Compound  Symmetry  Method  ρ(300 K) [μΩ cm]
TiMoCAs  P63mc  GGA-PBEsol  32.4
Zr2Cu2GeSiAs2  P-4m2, tetragonal  GGA-PBEsol  17.8